Simulation summary

PBEsol run on ScRuSi [Pnma] (remark: not checked against measurements) finished: S_F, summed over both spins = 22.7 Å⁻², Fermi velocity averaged over the Fermi surface = 2.82 ×10⁵ m/s, Fermi-level DOS per atom = 0.872 states/(eV atom)
optB88-vdW//rev-vdW-DF2 run on MoF3* dissociation to MoF2* + F* at the (110) surface of molybdenum (remark: this method puts whole depositions too far uphill) finished: ΔE_r (each adsorbed species calculated separately) = -0.47 eV
rev-vdW-DF2 run on splitting of SiClCH3* into CH3* and SiCl* on the TaSi2(10-12) surface with silicon as the outermost layer (remark: this method missed its lab check; a lower path, on which other bonds change too, may exist) finished: activation energy from the adsorbed reactant = 1.30 eV
r2SCAN+rVV10 on r2SCAN geometries run on Ru_i in amorphous Ta3N5, ground-state site in each structural model, averaged over models (remark: not checked against measurements; a learned potential made the glass) finished: E(+3/+4) - E_VBM = 0.35 eV, E(+2/+3) - E_VBM = 0.66 eV
r2SCAN+rVV10 run on one Zn atom on a perfect, vacancy-free 1T-ZrS2 ML sheet (freestanding), as adsorbed, periodic sheet model with 48 atoms (remark: the spin state depends on the k-mesh) finished: absolute HOMO level on the vacuum scale, atom side = -5.05 eV, energy of the lowest unoccupied state referenced to the atom-side vacuum level = -4.98 eV
a collision-limit estimate on CCSD(T)//PBE0-D3(BJ) run on gas-phase reaction GaMe2(OMe) → GaMe2 + OMe (remark: not checked against measurements) finished: log10 k_∞ (s⁻¹), upper bound, 200 °C = -26.5, log10 k_∞ (s⁻¹), upper bound, 300 °C = -18.6, log10 k_∞ (s⁻¹), upper bound, 400 °C = -13.1
B2GP-PLYP-D3(BJ)//ωB97X-D3(BJ) run on the gas-phase dissociative ionization e⁻ + Pd(hfac) → Pd⁺ + hfac + 2 e⁻, hfac: hexafluoroacetylacetonato (remark: not checked against measurements) finished: 0 K thermochemical limit for the reaction = 11.41 eV
HSE06 run on Si, point defect v_Si, charge -1, spin 1/2, about C2v symmetry, nucleus: Si with 4 Si at 2.36 to 2.40 Å, 2.4 Å from the atom with the most spin, mean of 2 alike (remark: not the lowest state that a search found; the ground state is unsure) finished: local spin population from Voronoi analysis = 0.056 electrons, s-orbital spin population in the atom's PAW sphere = 0.004 electrons, p contribution to the site's PAW-sphere spin magnetisation = 0.015 electrons, d-orbital spin population in the atom's PAW sphere = 0.003 electrons
HSE06 on r2SCAN geometries run on amorphous indium gallium zinc oxide with an atomic ratio of In:Ga:Zn = 5:1:6, O atom (bonded to 1 In and 3 Zn; 3.04 Å from the defect) at an O vacancy holding one H (charge +1; as H on metal; the missing O was bonded to 1 In, 1 Ga and 2 Zn; nearest metals Ga at 1.8 Å, Zn at 2.0 Å, In at 2.1 Å, Zn at 2.7 Å and Zn at 3.0 Å) (remark: such values missed their lab check; a learned potential made the glass) finished: ¹⁷O C_Q = 1.60 MHz
PBE0-D3(BJ)//ωB97X-D3(BJ) run on the gas-phase dissociative electron attachment e⁻ + Fe(CO)3(NMe3) → Fe(CO)3⁻ + NMe3 (remark: not checked against measurements; a ground state's spin is unsure) finished: 0 K thermochemical limit for the reaction = -0.21 eV
ωB97M-V//ωB97X-D3(BJ) run on gas-phase ion-pair formation e⁻ + Sn(NMe2)2 → Sn(NMe2)⁺ + NMe2⁻ + e⁻ (remark: not checked against measurements) finished: 0 K thermochemical limit for the reaction = 8.37 eV
r2SCAN with HSE06 band edges run on monoclinic ZrO2 [P21/c], interstitial Ni, in the growth that favours it most, with chemical potentials relative to the elements of 0 eV for Ni (remark: a lower state may be missing; not checked against measurements) finished: E_f(q = +3, E_F = E_VBM) = -4.63 eV, E_f(q = +2, E_F = E_VBM) = -3.84 eV, E_f(q = +1, E_F = E_VBM) = -1.04 eV, E_f(q = 0, E_F = E_VBM) = 2.79 eV, defect formation energy with E_F halfway between the VBM and CBM = 1.37 eV
HSE06 on r2SCAN geometries run on low-density amorphous structure of InGaZnO4 at 4.75 grams per cubic centimetre, O atom (bonded to 3 In and 1 Ga; to 2 In and 1 Ga without the defect; 2.78 Å from the defect) at interstitial H (charge -1; as H on metal; nearest metals Ga at 1.6 Å, In at 2.6 Å, Zn at 2.7 Å, In at 3.4 Å and Ga at 3.6 Å) (remark: such values missed their lab check; a learned potential made the glass; usually not the lowest form at this charge) finished: ¹⁷O C_Q = -2.45 MHz
r2SCAN-D4//ωB97X-D3(BJ) run on gas-phase ion-pair dissociation e⁻ + NH2I → NHI⁺ + H⁻ + e⁻ (remark: not checked against measurements; a ground state's spin is unsure) finished: 0 K thermochemical limit for the reaction = 12.60 eV
LAK run on La3B2N4 [Immm], r2SCAN structure, axes a < b < c finished: Fermi velocity averaged over the Fermi surface = 5.56 ×10⁵ m/s
HSE06 run on baddeleyite-type HfO2, point defect v_Hf, charge -1, spin 1/2, about C1 symmetry, nucleus: Hf with 7 O at 1.91 to 2.73 Å, 2.73 Å from the atom with the most spin (remark: the state is in doubt; the isotropic part lacks core polarization) finished: smallest-magnitude principal value of the ¹⁷⁷Hf hyperfine tensor = -3.81 MHz, hafnium-177 hyperfine interaction tensor eigenvalue with the middle absolute value = -3.97 MHz, ¹⁷⁷Hf A-tensor eigenvalue of largest magnitude = -4.46 MHz
r2SCAN run on amorphous indium gallium zinc oxide (In:Ga:Zn = 1:2:1 in atomic ratio) with interstitial fluorine, charge state -1, F⁻ ion bound to In (2.12 Å), Zn (2.14 Å) and Zn (2.31 Å) (remark: a learned potential made the glass) finished: harmonic frequency of the defect's highest localized mode with the host clamped = 386 cm^-1, Bader charge on that F atom = -0.80 e
r2SCAN run on 4H-SiC [P63mc], point defect C_i, lowest-energy configuration for each charge state (remark: not checked against measurements) finished: relaxation volume in charge state +1 with the Fermi level at the valence band maximum = 12.0 Å3, relaxation volume (charge state +1, electron reservoir at the CBM) = 12.4 Å3, ∂E^f/∂ε_biax, (001) plane, tensile ε > 0, q = +1, E_F = VBM = -357 meV/%, dE_f/dε for uniaxial stress ∥ [100] (ε > 0 in tension, q = +1, E_F = E_VBM, min. over orientations) = -217 meV/%, maximum strain derivative of the defect formation energy over orientations, uniaxial tension along [100], charge state +1, Fermi level at the VBM = -76 meV/%
HSE06 on r2SCAN geometries run on amorphous In-Zn mixed oxide with a molar In-to-Zn ratio of 1:3, H atom (neighbours Zn at 1.59 Å (which has 3 O), Zn at 1.72 Å (4 O); nearest O at 2.71 and 2.73 Å; H at 2.17 Å) at an O vacancy holding two H (charge 0; as two H on metals; the missing O was bonded to 2 In and 2 Zn; nearest metals Zn at 1.9 Å, Zn at 2.3 Å, In at 2.4 Å, In at 2.6 Å and Zn at 2.7 Å) (remark: such values missed their lab check, which had only other elements; a learned potential made the glass; includes a lasting rearrangement of the glass; the sign means little, as η is near 1) finished: ²H QCC (C_Q) = 0.052 MHz, asymmetry parameter η of the electric field gradient tensor = 0.96
G0W0@r2SCAN + r2SCAN relaxation energies run on yttrium aluminum garnet (Y3Al5O12), point defect Ru_Y (remark: less sure for a partly filled d or f shell; the host's gap may be too narrow; not converged with the cell's size; not checked against measurements) finished: E(+1/+2) - E_VBM = 1.76 eV, E(0/+1) - E_VBM = 2.95 eV
transition-state theory on rev-vdW-DF2//r2SCAN+rVV10 run on pristine Ru(0001), butanoic acid adsorbed, 1.01 nm² of surface per supercell (remark: this method missed its lab check on desorption) finished: activation energy of non-dissociative desorption at 250 °C (Arrhenius) = 0.98 eV, log10(k_des/s⁻¹) for molecular desorption at 150 °C = 5.6, log10(k_des/s⁻¹) for molecular desorption at 250 °C = 7.9, log10(k_des/s⁻¹) for molecular desorption at 350 °C = 9.4, log10(k_des/s⁻¹) for molecular desorption at 450 °C = 10.4
CCSD(T)//ωB97X-D3(BJ) run on the gas-phase dissociative ionization e⁻ + GeH2I2 → GeHI2⁺ + H + 2 e⁻ (remark: not checked against measurements) finished: 0 K thermochemical limit for the reaction = 10.82 eV
HSE06 at r2SCAN's lattice run on alpha-quartz SiO2 [P3221], C_Si-Li_i complex, q = +1, point group C2 finished: average distance between the defect C atom and 2 neighboring O atoms = 1.360 Å
PBE0-D3(BJ)//ωB97X-D3(BJ) run on gaseous In(OH2), name: aquaindium (remark: not checked against measurements) finished: vertical ionization potential = 5.10 eV, IP_ad = 5.07 eV, electron affinity (adiabatic, anion in loosely held pieces) = 0.61 eV, vertical detachment energy (VDE) of the anion as a loosely bound fragment complex = 0.70 eV